Computed values

At the mTASK level, In substituting for Zn in ZnO2 (Pa-3) (1 in 16) shows a total spin moment per cell of 1 μB and a maximum local spin moment of 0.472 μB. At the r2SCAN meta-GGA level, Zn(In) in orthorhombic InPb2I5 (Fmmm, orthorhombic) (1 out of 4) shows a total spin moment per cell of 1 μB and a maximum local spin moment of 0.590 μB. According to rVV10, Al substituting for V (site 1 of 2) in TaWV2S8 (Pmm2) (1 in 4) (remark: doubtful) has a total spin moment per cell of 0.554 μB. At the r2SCAN+rVV10 level, P substituting for Te in CsHg2GaTe4 (I222) (1 in 16) shows a total spin moment per cell of 1 μB and a maximum local spin moment of 0.466 μB.